Compound & Space group & System & Theory & Remark & Result \\
\hline
alpha-BaZrP2O8 & C2/m & neutral O vacancy (site 1 of 3), 36-atom cell, from the pure elements & SevenNet-l3i5 (machine-learned potential) & - & formation energy E$_{f}$ 4.77 eV \\
B20 NiSi & P2$_{1}$3 & gallium at the silicon position (Ga$_\text{Si}$), 25% Ga & DFT (PBEsol) & - & density of states N(E) averaged over approximately E$_{F}$ ± 0.4 eV 0.329 states/eV per atom \\
Ni3GaTe2 & P63/mmc & sheet, 4 layers & r²SCAN+rVV10 & - & density of states N(E) averaged over approximately E$_{F}$ ± 0.2 eV 0.593 states/eV per atom \\
hexagonal Ca$_{5}$Mg & P-6m2 & (11-20) slab, 7.6 Å film & hybrid DFT (HSE06) & doubtful: it includes the strain energy of another functional's geometry & surface formation energy 0.47 J/m^2 \\
WSiGe & P3212 & - & PET-OMAD-S (machine-learned potential) & - & formation energy -0.16 eV/atom \\
tetragonal CsKSr$_{2}$Bi$_{2}$ & P4mm & - & hybrid DFT (HSE06) & - & calculated band-gap energy 1.09 eV \\
orthorhombic KCd$_{2}$F$_{5}$ & Immm & (100) slab, 5.2 Å film & hybrid DFT (HSE06) & - & calculated E$_{g}$^dir 4.813 eV \\
tetragonal MnRh$_{5}$In$_{4}$ & P4/mmm & (110) slab, 8.9 Å film & DFT (PBEsol) & - & avg. NN distance r$_{NN}$ 2.656 Å; height difference between the highest and lowest nuclei in the film 7.136 Å; shortest interatomic distance 2.502 Å \\
monoclinic Ca$_{4}$Zn$_{4}$AsP$_{3}$H$_{4}$ & Cm & - & DFT (r2SCAN) & - & D$_{calc}$ 3.635 g/cm3; avg. NN distance r$_{NN}$ 2.050 Å; length of lattice vector a 20.49 Å; lattice constant b 4.032 Å; unit-cell edge length c 6.982 Å; lattice angle β of the conventional cell 109.9 deg \\
tetragonal Mg$_{2}$CdZn$_{2}$Se$_{5}$ & I-4m2 & - & r²SCAN+D4 & - & electron band mass 0.16 m_e \\
triclinic Sr$_{4}$Ni$_{4}$Sb$_{3}$AsN$_{2}$ & P1 & - & DFT (r2SCAN) & - & formation energy -0.69 eV/atom \\
SC16 GaAs & Pa-3 & Ir substituting for Ga, 1 in 16 & optB86b-vdW & doubtful: it includes the strain energy of another functional's geometry & energy of substitution 1.28 eV \\
tetragonal Ti$_{2}$W & I4/mmm & (110) slab, 13.5 Å film & SevenNet-l3i5 (machine-learned potential) & - & surface formation energy 1.83 J/m^2 \\
rhombohedral NiCu$_{3}$ & R-3m & - & DFT (PBEsol) & - & bulk modulus K 184 GPa \\
trigonal SrAg$_{2}$Te$_{2}$ & P-3m1 & (10-11) slab, 3.5 Å film & DFT (PBEsol) & - & electron affinity 3.21 eV \\
orthorhombic CoGeTe & Pbca & (001) slab, 5.5 Å film & DFT (PBEsol) & - & work function 4.86 eV \\
trirutile Ta$_{2}$VO$_{6}$ & - & ruthenium at the tantalum position (Ru$_\text{Ta}$), 1 in 8 & hybrid DFT (HSE06) & not the ground state & calculated widest DOS gap near the Fermi level E$_{F}$ 1.081 eV; calculated HOMO-LUMO gap 1.081 eV; cell spin magnetic moment 9 μ_B; largest local magnetic moment (spin contribution) 2.237 μ_B \\
monoclinic PdAu$_{6}$In$_{2}$ & C2/m & (001) slab, 8.0 Å film & r²SCAN+SOC & - & work function 5.01 eV \\
hexagonal MnFe$_{2}$Ni & P-6m2 & (11-20) slab, 7.3 Å film & DFT (r2SCAN) & doubtful & surface formation energy 1.81 J/m^2 \\
hexagonal Ti$_{4}$InGeC$_{2}$ & P-6m2 & neutral titanium monovacancy (V$_\text{Ti}$) (site 1 of 2), 32-atom cell, from the pure elements & r²SCAN+rVV10 & - & formation energy E$_{f}$ 4.87 eV \\
La2Rh4CuSn3 & P-4m2 & neutral La vacancy, 30-atom cell, from the pure elements & PET-OMAD-S (machine-learned potential) & doubtful: it relaxed to a cell whose proportions differ from the given one's by over 8% & formation energy E$_{f}$ 3.84 eV \\
orthorhombic HfWSi & Pnma & neutral silicon monovacancy (V$_\text{Si}$), 24-atom cell & r²SCAN+SOC & - & density of states N(E) averaged over approximately E$_{F}$ ± 0.4 eV 0.394 states/eV per atom \\
rhombohedral CsRbBr$_{2}$F$_{12}$ & R-3m & - & WC & doubtful: it includes the strain energy of another functional's geometry & ΔE$_{mix}$ vs. R-3m CsBrF$_{6}$ and R-3m RbBrF$_{6}$ 0.575 meV/atom \\
cubic CoIr$_{3}$ & Pm-3m & - & rMGGAC & - & density of states N(E) averaged over approximately E$_{F}$ ± 0.4 eV 1.374 states/eV per atom \\